Calculated properties

compound	system	theory	remark	mean height above the valence-band top of the Hf d level resonant with the conduction band [eV]	minimum energy E$_{min}$ of the Hf d-derived band in the CB (vs. VBM) [eV]	upper edge of the Hf d level in the conduction band relative to the VBM [eV]	electron occupancy of the resonant Hf d level in the CB [%]	Hf site-projected character of the CB-resonant Hf d state [%]
Hf-doped MgZnO$_{2}$ (Pmc2₁) with 3.12% of the Zn sites replaced by Hf (6.6×10²⁰ cm⁻³)	atomically ordered alloy, neutral dopants on a regular lattice, r2SCAN cell of the dopant-free crystal, SOC off	TASK on r2SCAN geometries	not checked against measurements	6.88	6.51	7.49	0.0	50